Calculated properties

one Cd atom on free-standing monolayer GaSe with one Se vacancy in the upper face was studied in rev-vdW-DF2 on r2SCAN+rVV10 geometries (remark: the same calculation in r2SCAN+rVV10 missed its lab check; a lower state that displaces an atom of the sheet isn't counted), where its binding energy (at its deepest site, against the free atom, positive if bound) equals 0.25 eV and its energy relative to an adatom on the pristine sheet (at its deepest site) equals -0.13 eV.
Within rev-vdW-DF2, an ordered monolayer of the alcohol C10H5F17O (R-OH → RO* + ½ H2, R = 1H,1H,2H,2H-perfluorodecyl) on bare Ta(110) (3.72 molecules per nm², 2 per cell) (remark: this kind of calculation missed its lab check) is found to have a monolayer thickness (from the uncoated surface's top atom to the molecules', not counting H) of 14.3 Å.
wurtzite ZnS alloyed with Ca at 8.33% of the cation sites (cell and ions relaxed to zero stress, one Zn₄₄Ca₄S₄₈ SQS cell, single ferroelectric domain) was studied in r²SCAN (remark: not checked against measurements), where its piezoelectric constant d33 equals 7.3 pm/V, its piezoelectric constant d31 equals -3.2 pm/V, its piezoelectric constant d15 equals -4.7 pm/V and its piezoelectric constant d33,f of a clamped film (along c) equals 4.58 pm/V.
A complex of a H interstitial defect and an Al dopant on a Hf site in ferroelectric orthorhombic HfO₂ (charge +1, spin 1/2, about C1 symmetry, nucleus: Hf with 7 O at 2.04 to 2.23 Å, 2.04 Å from the atom with the most spin) was studied in r2SCAN on HSE06 geometries (remark: a lower, rearranged state exists; the electron may be partly the host's own), where its net spin on the atom (in its Voronoi cell) equals -0.016 electrons.
A complex of a Sn vacancy and a Ta dopant on a Sn site in rutile SnO₂ (charge -2, spin 1/2, about C1 symmetry, nucleus: Sn with 6 O at 2.05 to 2.08 Å, 3.98 Å from the atom with the most spin) was studied in r2SCAN on HSE06 geometries (remark: the isotropic part lacks core polarization), where its isotropic ¹¹⁹Sn hyperfine coupling a equals 33.1 MHz and its axial ¹¹⁹Sn hyperfine coupling b (A∥ = a + 2b) equals -0.33 MHz.
Within r2SCAN on r2SCAN+rVV10 geometries, a C atom (in C5H7O2; bonded to H and 2 C) of reacted acetylacetone (enol) (split into C5H7O2 (on La) and H (on O)) on bare hexagonal La2O3(0001) (coverage 0.83 per nm²) (remark: other products may be lower; a little less sure, as it converged slowly) is found to have a Bader charge of C (with the core hole, counting its charge) of -1.24 e and an adsorbate's gain of Bader electrons with the core hole (which overstates the charge transfer) of 0.15.
Within harmonic transition-state theory on RPBE//rev-vdW-DF2, the reaction Al(acac)(CH3)* → Al(CH3)* + acac* on Ru(10-11) (acac: acetylacetonate) (remark: the barrier may be too low, as DFT didn't follow the whole path) is found to have a log10 of the forward rate constant in s⁻¹ (200 °C) of 2.8, a log10 of the forward rate constant in s⁻¹ (300 °C) of 4.7, a log10 of the forward rate constant in s⁻¹ (400 °C) of 6.1 and a log10 of the backward rate constant in s⁻¹ (300 °C, per site at unit coverages) of 7.2.
Within B2GP-PLYP-D3(BJ)//ωB97X-D3(BJ), the gas-phase dissociative ionization e⁻ + WCl5(NHtBu) → WCl4(NHtBu) + Cl⁺ + 2 e⁻ (remark: not checked against measurements) is found to have a thermochemical threshold energy at 0 K of 15.09 eV.
Na on Al's site at the threading edge (a-type) dislocation in AlN (P63mc) (Burgers vector 1/3⟨11-20⟩, line along [0001], glide plane (1-100), core structure: 4 ring, one defect per 10.0 Å of line) was studied in HSE06 on r2SCAN geometries (remark: the same calculation in r2SCAN missed its lab check in Si; the clean core has a lower form, which was corrected for), where its binding energy to the dislocation (positive if they attract, charge -2) equals 2.96 eV, its binding energy to the dislocation (positive if they attract, charge 0) equals 3.63 eV and its binding energy to the dislocation (positive if they attract, charge -1) equals 3.24 eV.
Within a mean-field microkinetic model on rev-vdW-DF2 (worse than guessing on published processes), thermal ALD of Mo on Mo(321) from MoF6, then N2H4 (doses: 10 Pa for 2 s then 100 Pa for 10 s, with 5 s purges) (remark: this model missed its lab check; every site acts as a step edge in the model; whether it grows is reversed if a metal atom can join or leave the film with one halogen; saturation is unsure, as dense layers rebuild the surface; no growth of Mo; that may be false, as this functional puts deposition too far uphill) is found to have a net Mo growth per cycle (300 °C) of -0.038 atoms/nm².
Co on Hf's site in HfZrO4 (Pc) (polar orthorhombic phase, Hf and Zr in alternate (001) planes, charge +1, spin 1, about C1 symmetry, nucleus: O with 1 Co at 1.88 Å, 1 Hf at 2.14 Å and 2 Zr at 2.15 to 2.30 Å, 1.88 Å from the atom with the most spin) was studied in HSE (remark: a lower, rearranged state exists; the ground state is unsure), where its principal ¹⁷O hyperfine value (smallest in size) equals -1.89 MHz, its principal ¹⁷O hyperfine value (middle in size) equals -2.95 MHz, its principal ¹⁷O hyperfine value (largest in size) equals 12.6 MHz and its core-polarization part of the isotropic ¹⁷O hyperfine coupling equals -4.95 MHz.
A complex of a H interstitial defect and a N dopant on a P site in zinc-blende InP (charge +1, atom: In with 1 N at 2.25 Å and 3 P at 2.54 to 2.58 Å, 2.3 Å from the defect) was studied in r²SCAN, where its Bader charge of In (ground state) equals 0.97 e and its change in the Bader charge of In (from the perfect crystal) equals 0.15 e.
MoH2Cp2 adsorbed on Si-terminated tetragonal MoSi2(112) precovered with 19.4 Mo per nm² (lateral cell area: 1.65 nm²) was studied in r2SCAN+rVV10//rev-vdW-DF2 (remark: the same calculation in rev-vdW-DF2 missed its lab check on clean surfaces; an adsorbate's ring lies on the surface, and has nearly left its metal; an adsorbed state may be short-lived), where its adsorption energy (negative if bound) equals -4.92 eV.
Within HSE06 (partly with r2SCAN force constants) + T-matrix and Boltzmann transport, a S dopant on an O site in corundum (Al₂O₃) (q = +4, S relaxed into a vacancy–S_i-like complex, phonon–electron scattering omitted, n_def = 1 × 10^20 cm^-3) (remark: the same calculation in r2SCAN missed its lab check on dopants that give free carriers; the defect's scattering is probably a little low) is found to have a mean phonon-defect scattering rate (2 THz) of 5.1 ns⁻¹, a mean phonon-defect scattering rate (3 THz) of 46 ns⁻¹, a mean phonon-defect scattering rate (4 THz) of 120 ns⁻¹, a mean phonon-defect scattering rate (6 THz) of 350 ns⁻¹, a mean phonon-defect scattering rate (8 THz) of 310 ns⁻¹ and a mean phonon-defect scattering rate (12 THz) of 290 ns⁻¹.
Within DD-r2SCAN, a Tc dopant on a Ti site in rutile TiO₂ (P4₂/mnm) (total spin moment of 0 μB in the +3 charge state and 1 μB in the +2 charge state) (remark: depends on the cell's size) is found to have a transition level above valence band (+3/+2) of 1.07 eV and a transition level below conduction band (+3/+2) of 2.40 eV.
A complex of a substitutional P dopant and a substitutional C dopant in diamond-cubic Ge (total spin moment of 0 μB in the +1 charge state and 1 μB in the 0 charge state) was studied in DD-r2SCAN (remark: a lower electronic state was found; the pair isn't bound at some charges; one vibration describes it poorly; such barriers missed their lab check, and real ones can be far lower), where its classical capture barrier from the configuration-coordinate curves (hole capture at charge 0) equals 0.19 eV.